At the PBEsol+DMFT level, rhombohedral ScSbNi2O6 (R3) (under biaxial strain of -1.5% in the (11-20) plane) (remark: not the ground state) shows a largest local d moment surviving at long times in the paramagnet of 1.883 μB and a max. d-shell μ_inst of 1.917 μB.
At the PBEsol+DMFT level, triclinic MnCr2S4 (P-1) (with the lattice vectors of MnCr2Se4) shows a largest local d moment surviving at long times in the paramagnet of 4.707 μB and a max. d-shell μ_inst of 4.740 μB.